Calculated properties

Calculations on Mn substituting for Ga (MnGa) in InGaZnO$_{4}$ (space group P2/m) (ordered cation distribution, stable (not metastable) configuration for each charge state) with DD-r2SCAN (remark: the supercell may bias an open shell's anisotropy; not checked against measurements) yield a slope of the formation energy with tensile biaxial strain in the (001) plane (charge -1, Fermi level at the valence band top) of -125 meV/% and a slope of the formation energy with tensile strain under uniaxial stress along [100] (charge -1, Fermi level at the valence band top) of -14 meV/%.
With rev-vdW-DF2//r2SCAN+rVV10, we obtain for the reaction F* + SiF3* → SiF4 (ligand's removal by a reducing agent's fragment; following SiF4 → SiF3* + F*; the grafted Si is bonded to three Mo of the surface) on pristine Mo(110) surface (1.12 nm² slab cell) (remark: not checked against measurements) a reaction energy (to the separated products) of 1.21 eV, a reaction energy (to the adsorbed products, before desorption) of 0.54 eV and a desorption energy of the gaseous product of 0.67 eV.
With LC-ωPBE-D3(BJ)/SMD//B3LYP-D4, we obtain for the aqueous etch step in which water, assisted by H$_{3}$PO$_{4}$, cleaves the Si-Si bond of the Si cluster model Si(OH)$_{3}$-SiH$_{3}$ (3 additional explicit H₂O, etchant at 1 mol L⁻¹, associative reaction path) (remark: this method missed its lab check) a Gibbs energy of the reactant complex relative to the separated reactants (25 °C) of 27.6 kJ/mol, a Gibbs energy of the intermediate relative to the separated reactants (adduct, 25 °C) of 81.4 kJ/mol, a Gibbs energy of the second transition state relative to the separated reactants (Si-Si breaks and 3 H transfers, 25 °C) of 114.3 kJ/mol and a Gibbs energy of the product complex relative to the separated reactants (25 °C) of -75.5 kJ/mol.
Calculations on the gas-phase dissociative electron attachment e⁻ + Ti(C5Me5)(OMe)3 → Ti(OMe)3 + C5Me5⁻ with B2GP-PLYP-D3(BJ)//ωB97X-D3(BJ) (remark: not checked against measurements) yield a thermochemical threshold energy at 0 K of 1.97 eV.
Calculations on Re substituting for Hf (ReHf) in monoclinic HfO$_{2}$ (μ$_{tot}$(q = -4) = 1 μB, μ$_{tot}$(q = -5) = 0 μB) with DD-r2SCAN (remark: an unsure charge correction; such values missed their lab check) yield a relaxation energy (charge -4, from the geometry of charge -5) of 0.85 eV, a Huang Rhys factor (charge -4, from the geometry of charge -5) of 23, an effective phonon energy (charge -4, along the -4/-5 configuration coordinate) of 29 meV, a relaxation energy (charge -5, from the geometry of charge -4) of 0.80 eV, a Huang Rhys factor (charge -5, from the geometry of charge -4) of 22 and an effective phonon energy (charge -5, along the -4/-5 configuration coordinate) of 28 meV.
Calculations on Hf substituting for Mg (HfMg) in MgO with r²SCAN yield a distance from the Hf atom to its nearest neighbour, O (charge +1) of 2.08 Å, a displacement of the Hf atom from the lattice site (charge +1) of 0.00 Å, a distance from the Hf atom to its nearest neighbour, O (charge 0) of 2.19 Å and a displacement of the Hf atom from the lattice site (charge 0) of 0.00 Å.
With PBEsol, we obtain for the band of the bend of NH bonded to two Si (one mode per cell) at the reacting site before the step N-H* + SiH3(NiPr2) → N-SiH3* + HNiPr2 on β-Si$_{3}$N$_{4}$(0001) with NH$_{2}$ and NH coverages of 6.0 and 6.0 nm⁻² (lateral cell size 1.5 nm²) (remark: not checked against measurements; rough, from few k-points) an infrared intensity (per cell, summed over both in-plane directions) of 200 km/mol.
Calculations on HCl adsorbed on Si-terminated tetragonal MoSi2(112) precovered with 14.5 O per nm² (1.24 nm² cell) with rev-vdW-DF2 (remark: this method missed its lab check on clean surfaces; the surface itself rearranges; the layer has a lower arrangement that the search missed; may include a further rebuilding of the surface) yield an adsorption energy (negative if bound) of -0.29 eV and a change in adsorption energy from the clean surface (positive if weaker) of -0.02 eV.